Computed values

Compound	Symmetry	System	Theory	Result	measured
α-copper indium diselenide	-	+0.75% biaxial strain in the (001) plane	DFT (LDA)	calculated electronic band gap 0.00 eV	unstrained CuInSe2 (chalcopyrite, I-42d): band gap 1.0 eV (direct)
NaTaSO2	P4/mmm	+2% biaxial strain in the (110) plane	MACE-MPA-0+D3(BJ) (machine-learned potential)	total energy per atom referenced to zero strain 9.080 meV/atom; mean in-plane stress σ_∥ (positive = tensile) 4.534 GPa	-